Simulation summary

With SevenNet-l3i5 (machine-learned potential), we obtain for InPd₂Au₂ (space group C2/m) a formation energy of -0.3 eV per atom.
Calculations on ScZr2Al (space group P4/mmm) with HSE06 (remark: doubtful: it includes the strain energy of another functional's geometry) yield a formation energy of -0.2 eV per atom.
With SCAN+rVV10, we obtain for Ga5As4P (space group Imm2) a formation energy of -0.4 eV per atom.
With MACE-MPA-0 (machine-learned potential), we obtain for LiCdAs (space group R-3m) (remark: doubtful: it includes the strain energy of another functional's geometry) a formation energy of -0.3 eV per atom.